Sn4O7Te (Pmm2) by DFT (r2SCAN) => density of states within about 0.4 eV of the Fermi level 0.127 states/eV per atom
WMo₃STe₇ (Pm) by DFT (LDA) => density of states within about 0.4 eV of the Fermi level 0.347 states/eV per atom
Pt₃Ni₄Ge₃Si (P3m1), (0001) plane strained biaxially by +0.8% by r2SCAN+rVV10 => density of states within about 0.4 eV of the Fermi level 0.419 states/eV per atom
Sc₂Ge₂Te₅ (P3̄m1), ordered P3̄m1 structure with 43% unlike-atom pairs by rev-vdW-DF2 (remark: doubtful) => density of states within about 0.4 eV of the Fermi level 0.202 states/eV per atom
La₂Zn₁₇ (R3̄m) by DFT-PBE => density of states within about 0.4 eV of the Fermi level 0.275 states/eV per atom
MgCd₃Cu₂O₆ (P3m1), +1.6% (0001) biaxial strain, out-of-plane dimension fixed by rSCAN => density of states within about 0.4 eV of the Fermi level 0.276 states/eV per atom
ZrTa₅C₆ (P3̄m1), uniaxially strained by +2% along [112̄0], zero transverse strain by DFT-PBEsol => density of states within about 0.4 eV of the Fermi level 0.302 states/eV per atom, energy relative to the unstrained cell 8.087 meV/atom, uniaxial stress, positive in tension 11.31 GPa
SrZn2 (Cmmm) by DFT-PBEsol => density of states within about 0.4 eV of the Fermi level 0.697 states/eV per atom
Zr₂GaSi₃ (C2/m) by DFT-PBE => density of states within about 0.4 eV of the Fermi level 0.293 states/eV per atom
WMoN₂ (Imm2), +2.4% uniaxial strain parallel to [010] by SCAN => density of states within about 0.4 eV of the Fermi level 0.522 states/eV per atom, energy relative to the unstrained cell 9.674 meV/atom, uniaxial stress, positive in tension 12.75 GPa
NbTi3O8 (P2/m), +3% shear strain between [010] and [001] by DFT (r2SCAN) (remark: doubtful) => density of states within about 0.4 eV of the Fermi level 0.331 states/eV per atom
BaCuF₄ (Cmc2₁), -3% uniaxial strain parallel to [001] by DFT (r2SCAN) (remark: doubtful: this method may have relaxed the cell to another structure than the given one) => density of states within about 0.4 eV of the Fermi level 0.275 states/eV per atom, energy relative to the unstrained cell 3.435 meV/atom, uniaxial stress, positive in tension -2.706 GPa
Pt₈Ge₃Si₅ (Cm), lattice fixed to that of Ni₈Ge₃Si₅ by DFT-PBEsol => density of states within about 0.4 eV of the Fermi level 0.206 states/eV per atom
In (indium metal) (R3̄m) by DFT-PBE (remark: doubtful) => density of states within about 0.4 eV of the Fermi level 0.422 states/eV per atom
ZnCdGeO₃ (P4mm) by rev-vdW-DF2 => density of states within about 0.4 eV of the Fermi level 0.185 states/eV per atom
W₃O₈ (Cmmm) by rSCAN => density of states within about 0.4 eV of the Fermi level 0.316 states/eV per atom